{"formula": "ordered SnS0.6Se1.4", "sg": "Cm, #8", "xc": "PET-OMAD-S+D3(BJ) (machine-learned potential)", "remark": "without LO-TO splitting", "highest phonon wavenumber at q = 0 (without LO–TO splitting) [cm-1]": 292}
{"formula": "Na3Ag2F5", "sg": "Immm, #71", "xc": "PBE", "remark": "without LO-TO splitting", "highest phonon wavenumber at q = 0 (without LO–TO splitting) [cm-1]": 325}